First-principles data

| Formula | Symmetry | Case | Functional | Static relative permittivity supplied to AMSET | Effective polar phonon energy [meV] |
|---|---|---|---|---|---|
| HgCdTe2 | P-4m2 | - | phonons at Γ and the response to a field (r²SCAN+rVV10) | 16.8 | 11 |
| Cs2Te3 | Cmc21 | - | phonons at Γ and the response to a field (r²SCAN+rVV10) | 10.4 | 12 |
| tetragonal In2SiTe | I-42d, no. 122 | temperature: 600, bands: hse06, carriers: electrons, doping: 19 | phonons at Γ and the response to a field (r²SCAN+rVV10) | 15.0 | 20 |
| monoclinic ordered CuAlSe0.5S1.5 | C2, no. 5 | - | phonons at Γ and the response to a field (r²SCAN) | 8.2 | 50 |
| tetragonal KInTe2 | I4/mcm, no. 140 | - | phonons at Γ and the response to a field (r²SCAN+rVV10) | 10.5 | 20 |
| tetragonal Ba3Sc2O6 | I4/mmm, no. 139 | - | phonons at Γ and the response to a field (r²SCAN) | 18.5 | 52 |
| rock-salt magnesium sulfide | - | - | phonons at Γ and the response to a field (r²SCAN+rVV10) | 13.8 | 51 |
| monoclinic ordered AgInTe1.5Se0.5 | C2, no. 5 | - | phonons at Γ and the response to a field (r²SCAN+rVV10) | 12.1 | 20 |
| monoclinic Cu3Ga3Te4Se2 | C2, no. 5 | - | phonons at Γ and the response to a field (r²SCAN+rVV10) | 13.1 | 26 |
| rhombohedral Sr2SbBr | R-3m, no. 166 | - | phonons at Γ and the response to a field (r²SCAN+rVV10) | 12.4 | 17 |
| Cd4GeSe6 | Cc | - | phonons at Γ and the response to a field (r²SCAN) | 11.9 | 18 |
| monoclinic Lu2WO6 | P2/c, no. 13 | - | phonons at Γ and the response to a field (r²SCAN) | 20.6 | 64 |
| orthorhombic Al2Te2Se | Imm2, no. 44 | - | phonons at Γ and the response to a field (r²SCAN+rVV10) | 8.9 | 32 |
| orthorhombic Ta2Pt3Se8 | Pbam, no. 55 | - | phonons at Γ and the response to a field (r²SCAN) | 14.2 | 11 |
| 1T-tin disulfide | - | temperature: 600, bands: hse06, carriers: holes, doping: 19 | phonons at Γ and the response to a field (r²SCAN+rVV10) | 13.2 | 39 |
| trigonal AgScSe2 | P3m1, no. 156 | temperature: 300, bands: hse06, carriers: electrons, doping: 19 | phonons at Γ and the response to a field (r²SCAN) | 18.1 | 30 |
| orthorhombic LiInTeS | I212121, no. 24 | - | phonons at Γ and the response to a field (r²SCAN+rVV10) | 8.9 | 31 |
| monoclinic ordered BeTe0.6Se0.4 | C2, no. 5 | temperature: 600, bands: hse06, carriers: holes, doping: 19 | phonons at Γ and the response to a field (r²SCAN+rVV10) | 8.0 | 65 |
| tetragonal ordered Cd0.2Zn0.8Se | I-4m2, no. 119 | - | phonons at Γ and the response to a field (r²SCAN) | 9.7 | 29 |
| HgCd3Se4 | P-43m | - | phonons at Γ and the response to a field (r²SCAN+rVV10) | 13.1 | 15 |
| orthorhombic zinc monoarsenide | - | temperature: 600, carriers: electrons, doping: 19 | phonons at Γ and the response to a field (r²SCAN+rVV10) | 22.6 | 20 |
| rhombohedral SnP2S6 | R3, no. 146 | - | phonons at Γ and the response to a field (r²SCAN+rVV10) | 10.0 | 28 |
| hexagonal NaBeSb | P63/mmc, no. 194 | temperature: 900, bands: hse06, carriers: holes, doping: 19 | phonons at Γ and the response to a field (r²SCAN+rVV10) | 12.4 | 24 |
| cubic AcAs | Fm-3m, no. 225 | - | phonons at Γ and the response to a field (r²SCAN) | 39.4 | 22 |
| MgZn4Se5 | I-4 | temperature: 900, bands: hse06, carriers: electrons, doping: 19 | phonons at Γ and the response to a field (r²SCAN+rVV10) | 8.7 | 33 |
| Mg2GaPN4 | Pc | temperature: 600, bands: hse06, carriers: electrons, doping: 19 | phonons at Γ and the response to a field (r²SCAN) | 8.6 | 92 |
| monoclinic bismuth diselenide (BiSe2) | C2/m, no. 12 | - | phonons at Γ and the response to a field (r²SCAN+rVV10) | 52.0 | 16 |
| orthorhombic LuAgSe2 | P212121, no. 19 | - | phonons at Γ and the response to a field (r²SCAN) | 16.3 | 23 |
| Ga4GeAs2Te | I-42m | - | phonons at Γ and the response to a field (r²SCAN+rVV10) | 15.0 | 29 |
| ZnAlPSe | R3m | - | phonons at Γ and the response to a field (r²SCAN+rVV10) | 9.4 | 41 |
| chalcopyrite BeSnP2 | - | temperature: 600, bands: hse06, carriers: holes, doping: 19 | phonons at Γ and the response to a field (r²SCAN+rVV10) | 11.7 | 40 |
| orthorhombic Ag2GeS3 | Cmc21, no. 36 | - | phonons at Γ and the response to a field (r²SCAN+rVV10) | 10.2 | 27 |